Calculated properties

PBEsol run on (110)-oriented silicon with hydrogen surface termination outside the reaction site, band of the Si-H stretch of SiH3 bonded to Si (2 modes per cell) at the reacting site after the step Si2H6(g) → Si2H5* + H* (at two bonded surface atoms (bare Ge and bare Ge)), A_cell = 1.3 nm² (remark: not checked against measurements; the product may have lower forms; rough, from few k-points) finished: infrared intensity (per cell, summed over both in-plane directions) = 120 km/mol